DFT (PBE) predicts that ordered Ta0.25Nb0.75Bi in Pmm2 (at 3 GPa) has a lattice parameter a of 3.818 angstrom, a b-axis lattice constant of 3.828 angstrom, a unit cell dimension c of 12.37 angstrom, a ρ of 11.90 g/cm^3, a mean nearest-neighbour distance of 2.862 angstrom and a shortest Ta–neighbor distance in the first coordination shell of 2.863 angstrom.
rev-vdW-DF2 gives 2H-PbI2 a lattice parameter a of 4.572 angstrom, a unit cell dimension c of 7.019 angstrom, a ρ of 6.025 g/cm^3, a mean nearest-neighbour distance of 3.250 angstrom, a shortest I–neighbor distance in the first coordination shell of 3.250 angstrom and a distance from I to its farthest first-shell neighbor of 3.250 angstrom. When it is measured, a = 4.54 Å and the density is 6160 kg/m³ (hexagonal, 298 K).
DFT (PBEsol) gives spinel CdCr2S4 in Fd-3m (ferromagnetic) a lattice parameter a of 10.15 angstrom, a ρ of 4.380 g/cm^3 and a mean nearest-neighbour distance of 2.400 angstrom. Experimentally, CdCr2S4 (spinel, Fd-3m) has a = 10.19 Å and a density of 4.259 g/cm³ (theoretical density of fully dense material).
DFT (PBEsol) predicts that Ru2RhNi in P2/m (at 5 GPa) has a lattice parameter a of 4.492 angstrom, a b-axis lattice constant of 2.625 angstrom, a unit cell dimension c of 4.516 angstrom, a ρ of 12.02 g/cm^3, a mean nearest-neighbour distance of 2.601 angstrom and a mean Rh-site bond distance (CN = 12) of 2.610 angstrom.
DFT (r2SCAN) predicts that ordered Sc0.5In0.5N in Pmn2_1 (+1.6% uniaxial strain parallel to [001]) has a lattice parameter a of 3.480 angstrom, a b-axis lattice constant of 6.892 angstrom, a unit cell dimension c of 5.012 angstrom, a ρ of 5.187 g/cm^3, a mean nearest-neighbour distance of 2.115 angstrom and a shortest N–neighbor distance in the first coordination shell of 2.096 angstrom.
DFT (PBE) gives Ga4Sb3As in Cm (+1% biaxial strain in the (001) plane) a lattice parameter a of 16.16 angstrom, a b-axis lattice constant of 4.352 angstrom, a unit cell dimension c of 7.423 angstrom, a ρ of 5.190 g/cm^3, a mean nearest-neighbour distance of 2.606 angstrom and a shortest Sb–neighbor distance in the first coordination shell of 2.643 angstrom.
DFT (r2SCAN) gives V2H in C222 ((100) plane strained biaxially by -2.4%) a lattice parameter a of 3.148 angstrom, a b-axis lattice constant of 4.248 angstrom, a unit cell dimension c of 4.252 angstrom, a ρ of 6.011 g/cm^3, a mean nearest-neighbour distance of 1.751 angstrom and a shortest V–neighbor distance in the first coordination shell of 1.751 angstrom.
DFT (PBEsol) predicts that NbP in I4_1md ((001) plane strained biaxially by -1%) has a lattice parameter a of 3.286 angstrom, a unit cell dimension c of 11.40 angstrom, a ρ of 6.686 g/cm^3, a mean nearest-neighbour distance of 2.510 angstrom, a shortest Nb–neighbor distance in the first coordination shell of 2.510 angstrom and a distance from Nb to its farthest first-shell neighbor of 2.512 angstrom. When unstrained NbP (tetragonal, I41md) is measured, the density is 6.5 g/cm³ (298 K). When unstrained NbP (β, NbAs type, I41md) is measured, a = 3.334, c = 11.378 Å.
PBE+U predicts that Rb2MnCoF6 in P4/mmm has a lattice parameter a of 4.254 angstrom and a unit cell dimension c of 8.475 angstrom.
DFT (PBE) gives L11 PtCu (-1% uniaxial strain parallel to [0001]) a lattice parameter a of 2.744 angstrom, a unit cell dimension c of 12.87 angstrom, a ρ of 15.36 g/cm^3, a mean nearest-neighbour distance of 2.667 angstrom, a shortest Cu–neighbor distance in the first coordination shell of 2.667 angstrom and a distance from Cu to its farthest first-shell neighbor of 2.744 angstrom. As measured, unstrained PtCu (hongshiite, R-3m) has a density of 15.63 g/cm³. As measured, unstrained PtCu (L1_1 (rhombohedral, ordered), R-3m) has a = 2.7, c = 12.9 Å.
DFT (PBE) predicts that IrRh in P4/mmm has a lattice parameter a of 2.719 angstrom, a unit cell dimension c of 3.857 angstrom, a ρ of 17.19 g/cm^3, a mean nearest-neighbour distance of 2.719 angstrom, a shortest Ir–neighbor distance in the first coordination shell of 2.719 angstrom and a distance from Ir to its farthest first-shell neighbor of 2.723 angstrom.
rev-vdW-DF2 predicts that WMo3Te8 in Imm2 (-0.5% uniaxial strain along [001]) has a lattice parameter a of 3.539 angstrom, a b-axis lattice constant of 28.16 angstrom, a unit cell dimension c of 6.093 angstrom, a ρ of 8.163 g/cm^3, a mean nearest-neighbour distance of 2.729 angstrom and a shortest Mo–neighbor distance in the first coordination shell of 2.728 angstrom.
DFT (PBE) predicts that WN in P63/mmc (+0.75% uniaxial strain along [1-100]) has a lattice parameter a of 2.870 angstrom, a unit cell dimension c of 11.58 angstrom, a ρ of 15.99 g/cm^3, a mean nearest-neighbour distance of 2.176 angstrom, a shortest W–neighbor distance in the first coordination shell of 2.157 angstrom and a distance from W to its farthest first-shell neighbor of 2.237 angstrom. In experiments on unstrained WN (hexagonal, P-6m2), the density is 15940 kg/m³.
DFT (LDA) predicts that AuMn2TiO4 in Pmmm has a lattice parameter a of 2.971 angstrom, a b-axis lattice constant of 4.020 angstrom, a unit cell dimension c of 7.470 angstrom, a ρ of 7.794 g/cm^3 and a mean nearest-neighbour distance of 2.022 angstrom.
DFT (PBEsol) gives TiIrO4 in P2_1/c (-0.5% uniaxial strain parallel to [001]) a lattice parameter a of 5.514 angstrom, a b-axis lattice constant of 4.631 angstrom, a unit cell dimension c of 5.429 angstrom, a ρ of 8.008 g/cm^3, a mean nearest-neighbour distance of 1.942 angstrom and a shortest O–neighbor distance in the first coordination shell of 1.935 angstrom.
DFT (LDA) gives W3AlC2 in P6_3/mmc ((0001) plane strained biaxially by +1.5%) a lattice parameter a of 3.064 angstrom, a unit cell dimension c of 18.09 angstrom, a ρ of 13.61 g/cm^3, a mean nearest-neighbour distance of 2.217 angstrom, a shortest W–neighbor distance in the first coordination shell of 2.085 angstrom and a distance from W to its farthest first-shell neighbor of 2.174 angstrom.
DFT (PBE) gives Ag5InSn2 in Pmm2 a lattice parameter a of 4.873 angstrom, a b-axis lattice constant of 6.384 angstrom, a unit cell dimension c of 5.314 angstrom, a ρ of 8.955 g/cm^3, a mean nearest-neighbour distance of 2.992 angstrom and a shortest In–neighbor distance in the first coordination shell of 3.001 angstrom.
DFT (PBEsol) gives Cu6AlSn in Pmm2 (-1.5% uniaxial strain parallel to [001]) a lattice parameter a of 4.252 angstrom, a b-axis lattice constant of 5.362 angstrom, a unit cell dimension c of 4.520 angstrom, a ρ of 8.492 g/cm^3, a mean nearest-neighbour distance of 2.561 angstrom and a shortest Sn–neighbor distance in the first coordination shell of 2.661 angstrom.
DFT (PBEsol) predicts that ordered PbHf0.5Ti0.5O3 in Pmm2 ((100) plane strained biaxially by +0.5%) has a lattice parameter a of 4.001 angstrom, a b-axis lattice constant of 7.975 angstrom, a unit cell dimension c of 4.200 angstrom, a ρ of 9.130 g/cm^3, a mean nearest-neighbour distance of 2.042 angstrom and a shortest Pb–neighbor distance in the first coordination shell of 2.491 angstrom.
PBE+D3(BJ) predicts that HfSnS3Se in Cm ((001) plane strained biaxially by -2%) has a lattice parameter a of 12.95 angstrom, a b-axis lattice constant of 3.591 angstrom, a unit cell dimension c of 6.475 angstrom, a ρ of 5.830 g/cm^3, a mean nearest-neighbour distance of 2.557 angstrom and a shortest S–neighbor distance in the first coordination shell of 2.517 angstrom.
DFT (PBEsol) predicts that La2RuAlO6 in P4/mmm (at 3 GPa) has a lattice parameter a of 3.835 angstrom, a unit cell dimension c of 7.670 angstrom, a ρ of 7.386 g/cm^3, a mean nearest-neighbour distance of 2.051 angstrom, a shortest Al–neighbor distance in the first coordination shell of 1.843 angstrom and a distance from Al to its farthest first-shell neighbor of 1.918 angstrom.
DFT (PBEsol) gives ordered Ga0.75Al0.25N in Amm2 a lattice parameter a of 3.160 angstrom, a b-axis lattice constant of 6.319 angstrom, a unit cell dimension c of 8.927 angstrom, a ρ of 5.444 g/cm^3, a mean nearest-neighbour distance of 1.918 angstrom and a shortest Al–neighbor distance in the first coordination shell of 1.898 angstrom.
DFT (PBE) predicts that CaGa2Sb2 in R-3m has a lattice parameter a of 4.350 angstrom, a unit cell dimension c of 26.37 angstrom, a ρ of 4.877 g/cm^3 and a mean nearest-neighbour distance of 2.739 angstrom.
DFT (PBE) gives Mn2CoNi in Pmmm ((100) plane strained biaxially by +1.5%) a lattice parameter a of 2.501 angstrom, a b-axis lattice constant of 3.608 angstrom, a unit cell dimension c of 5.098 angstrom, a ρ of 8.213 g/cm^3, a mean nearest-neighbour distance of 2.501 angstrom and a shortest Ni–neighbor distance in the first coordination shell of 2.501 angstrom.